First-principles data

When the (100) surface of Sr4PbSe5 [I4/m] (19.6 Å film) is calculated with PBEsol+D3, the electron affinity is 2.13 eV.

When the point defect Au_Ag (site 3 of 4) in CaMgAg6 [Pmm2, no. 25] (1 in 24) is calculated with vdW-DF2 (remark: doubtful: the cells may differ in a second way, such as a distortion that only some of them made, so their differences needn't come from the stated change), the density of states within about 0.4 eV of the Fermi level is 0.350 states/eV per atom.

We ran DFT-PBEsol on the point defect Sn_In in InAl5PAs5 [P3m1, no. 156] (1 in 4) and found that its substitution energy is 0.96 eV.

We ran DFT-r2SCAN on the neutral point defect Vac_As in Nb6FeAs2 [P31m, no. 157] (27-atom cell, from the pure elements) and found that its formation energy is 3.45 eV.